Simulation summary

tetragonal Ag2ZnSnTe4 (I-4), temperature: 900, bands: hse06, carriers: holes, doping: 19 by AMSET without the carriers' screening of phonons (r2SCAN's bands fitted to HSE06's, with spin-orbit coupling) => inverse hole lifetime due to polar phonons in the impurity-free crystal at 900 K 62.6 per ps, Seebeck coefficient calculated with AMSET at 900 K and a hole concentration of 10¹⁹ cm⁻³ 402 μV K⁻¹
hexagonal HgMo3S6 (P6322), temperature: 900, bands: hse06, carriers: holes, doping: 19 by AMSET without the carriers' screening of phonons (r2SCAN's bands fitted to HSE06's, with spin-orbit coupling) => inverse hole lifetime due to polar phonons in the impurity-free crystal at 900 K 9.5 per ps, Seebeck coefficient calculated with AMSET at 900 K and a hole concentration of 10¹⁹ cm⁻³ 393 μV K⁻¹